{"formula": "C_Rh substitutional defect 0.8 Å beneath the Si-terminated MnP-type RhSi(011) surface", "case": "carbon atom shifts off its nominal site on relaxing, crystal axes b < a < c", "xc": "rev-vdW-DF2", "remark": "this method missed its lab check on pure metals; reference state: a whole plane shifted sideways, so it may depend on the slab's size", "seg. energy (ref. like site at depth 3.3 Å, negative favors this site) [eV]": 0.08}
{"formula": "Mo", "sg": "Im-3m", "case": "Ta replacing Mo at the coherent twin interface with (112) twin plane", "xc": "DFT-r2SCAN", "remark": "not checked against measurements", "segregation energy at the site closest to the fault plane (negative = bound) [eV]": 0.018}
{"formula": "BN", "sg": "F-43m", "case": "Cu in an interstitial site at the coherent twin boundary with (111) twin plane, rotation-type twin, total supercell charge +1", "xc": "DFT-r2SCAN", "remark": "not checked against measurements", "minimum segregation energy over sites in the planar fault, for the side of the polar fault on which the defect has the lower energy, negative if bound to the fault [eV]": -0.622}
{"formula": "Al substituting for one Ti atom 1.3 Å beneath the Si-terminated (021) surface of C49-TiSi2", "case": "axes a < c < b, Al relaxes off the site", "xc": "RPBE on rescaled rev-vdW-DF2 geometries", "remark": "the same calculation in rev-vdW-DF2 missed its lab check on pure metals; the real surface would probably be partly covered by its own adatoms; reference state: metastable, as a structure with a displaced host atom lies lower", "seg. energy (ref. like site at depth 4.5 Å, negative favors this site) [eV]": -1.14}
{"formula": "CdS", "sg": "P63mc", "case": "Mg on Cd's site at the I2 stacking fault on (0001), charge 0", "xc": "HSE06 on r2SCAN geometries", "remark": "not checked against measurements", "segregation energy at the site closest to the fault plane (negative = bound) [eV]": 0.009, "E_seg at the most stable site near the fault, negative for binding [eV]": 0.002}
{"formula": "Hf", "sg": "P63/mmc", "case": "Sb on Hf's site at the I2 stacking fault on (0001)", "xc": "PBEsol on r2SCAN geometries", "remark": "not checked against measurements", "segregation energy at the site closest to the fault plane (negative = bound) [eV]": -0.503}
{"formula": "Rh", "sg": "Fm-3m", "case": "platinum on the rhodium sublattice at the γus configuration for (111) slip by 1/6[11-2]", "xc": "PBEsol on r2SCAN geometries", "remark": "not checked against measurements", "segregation energy at the site closest to the fault plane (negative = bound) [eV]": -0.056}
{"formula": "GaN", "sg": "P6_3mc", "case": "Sn substituting for N at an IDB*-type inversion domain boundary on (10-10), in the q = -1 charge state", "xc": "PBEsol on r2SCAN geometries", "remark": "not checked against measurements", "segregation energy at the site closest to the fault plane (negative = bound) [eV]": 0.128, "E_seg at the most stable site near the fault, negative for binding [eV]": -0.016}
{"formula": "GaAs", "sg": "F-43m", "case": "S on As's site at the intrinsic stacking fault on (111), charge +1", "xc": "PBEsol on rescaled r2SCAN geometries (VASP)", "remark": "not checked against measurements; uncertain by about 0.005 eV from the potential step across the fault", "dopant segregation energy at the site closest to the fault plane, taken from the side of the polar fault with the lower dopant energy, negative values meaning segregation is favored [eV]": -0.020}
{"formula": "SiC", "sg": "F-43m", "case": "Sn_Si at the (110) APB, laterally displaced from the ideal structure, net charge 0 e (e > 0)", "xc": "DFT-r2SCAN", "remark": "not checked against measurements; the reference site may not be converged", "segregation energy at the site closest to the fault plane (negative = bound) [eV]": -0.024, "E_seg at the most stable site near the fault, negative for binding [eV]": -0.213}
{"formula": "AlN", "sg": "P6_3mc", "case": "substitutional Mg solute on the Al site at the (0001) deformation fault (I2), in the q = -1 charge state", "xc": "HSE06 on r2SCAN geometries", "remark": "not checked against measurements", "dopant segregation energy at the site closest to the fault plane, taken from the side of the polar fault with the lower dopant energy, negative values meaning segregation is favored [eV]": 0.281, "minimum segregation energy over sites near the planar fault, for the side of the polar fault on which the defect has the lower energy, negative if bound to the fault [eV]": 0.083}
{"formula": "TiN", "sg": "Fm-3m", "case": "N vacancy at the coherent twin boundary through the cations on (111)", "xc": "DFT-r2SCAN", "remark": "not checked against measurements", "segregation energy at the site closest to the fault plane (negative = bound) [eV]": -0.093}
{"formula": "one Br atom replacing one Si atom 2.7 Å under the Si-terminated (011) face of IrSi", "case": "crystal axes b, a, c in order of increasing length", "xc": "rev-vdW-DF2", "remark": "this method missed its lab check on pure metals; a whole plane shifted sideways, so it may depend on the slab's size; reference state: a whole plane shifted sideways, so it may depend on the slab's size", "seg. energy (ref. like site at depth 4.5 Å, negative favors this site) [eV]": 0.61}
{"formula": "RuAl", "sg": "Pm-3m", "case": "Cu on Al's site at the antiphase boundary on (112), with a shift of 1/2[11-1], after sliding sideways from the ideal structure", "xc": "RPBE on r2SCAN geometries", "remark": "not checked against measurements", "segregation energy at the site closest to the fault plane (negative = bound) [eV]": -0.719}
{"formula": "Ge", "sg": "Fd-3m", "case": "Ar in an interstitial site at the coherent twin boundary with (111) twin plane, in the q = 0 charge state", "xc": "HSE06 on r2SCAN geometries (VASP)", "remark": "not checked against measurements", "ΔE_seg, most favourable site in the fault, negative values favouring segregation [eV]": -1.421}
{"formula": "Ru", "sg": "Fm-3m", "case": "Ag_Ru at the ISF on the (111) plane", "xc": "r2SCAN (VASP)", "remark": "not checked against measurements; the reference site may not be converged", "segregation energy at the site closest to the fault plane (negative = bound) [eV]": 0.616, "E_seg at the most stable site near the fault, negative for binding [eV]": -0.084}
{"formula": "ZnO", "sg": "P6_3mc", "case": "F substituting for O at an IDB*-type inversion domain boundary on (10-10), in the q = +1 charge state", "xc": "DFT-r2SCAN", "remark": "not checked against measurements", "segregation energy at the site closest to the fault plane (negative = bound) [eV]": -0.152}
{"formula": "AlAs", "sg": "F-43m", "case": "Ge_Al at the ISF on the (111) plane, in the q = +1 charge state", "xc": "PBEsol on r2SCAN geometries", "remark": "not checked against measurements", "dopant segregation energy at the site closest to the fault plane, taken from the side of the polar fault with the lower dopant energy, negative values meaning segregation is favored [eV]": 0.040, "minimum segregation energy over sites near the planar fault, for the side of the polar fault on which the defect has the lower energy, negative if bound to the fault [eV]": 0.016}
{"formula": "InN", "sg": "P6_3mc", "case": "substitutional Sb solute on the N site at the (0001) deformation fault (I2), in the q = 0 charge state", "xc": "DFT-r2SCAN", "remark": "not checked against measurements", "segregation energy at the site closest to the fault plane (negative = bound) [eV]": -0.202, "change in fault energy per 1% of sites, estimated for a dilute random solid solution [mJ/m²]": -2.2}
{"formula": "substitutional Hf on the Si site 0.6 Å below the Ni-terminated δ-Ni2Si(100) surface", "case": "crystal axes b, a, c in order of increasing length", "xc": "rev-vdW-DF2", "remark": "this method missed its lab check on pure metals; reference state: metastable, as a structure with a displaced host atom lies lower", "seg. energy (ref. like site at depth 3.5 Å, negative favors this site) [eV]": 0.00}
{"formula": "BAs", "sg": "F-43m", "case": "Mg replacing B at the coherent twin interface with (111) twin plane, rotation-type twin, total supercell charge -1", "xc": "PBEsol on rescaled r2SCAN geometries (VASP)", "remark": "not checked against measurements; uncertain by about 0.005 eV from the potential step across the fault", "dopant segregation energy at the site closest to the fault plane, taken from the side of the polar fault with the lower dopant energy, negative values meaning segregation is favored [eV]": -0.078, "minimum segregation energy over sites near the planar fault, for the side of the polar fault on which the defect has the lower energy, negative if bound to the fault [eV]": -0.139}
{"formula": "Nb", "sg": "Im-3m", "case": "Ca on Nb's site at the coherent twin boundary on (112), after sliding sideways from the ideal structure", "xc": "PBEsol on r2SCAN geometries", "remark": "not checked against measurements; the reference site may not be converged", "segregation energy at the site closest to the fault plane (negative = bound) [eV]": -0.243}
{"formula": "Al", "sg": "Fm-3m", "case": "Cr replacing Al at the coherent twin interface with (111) twin plane", "xc": "RPBE on r2SCAN geometries", "remark": "not checked against measurements; the reference site may not be converged", "segregation energy at the site closest to the fault plane (negative = bound) [eV]": 0.031, "E_seg at the most stable site near the fault, negative for binding [eV]": 0.022}
{"formula": "InP", "sg": "F-43m", "case": "Sb replacing P at the coherent twin interface with (111) twin plane, rotation-type twin, total supercell charge 0", "xc": "r2SCAN (VASP)", "remark": "not checked against measurements", "segregation energy at the site closest to the fault plane (negative = bound) [eV]": -0.004}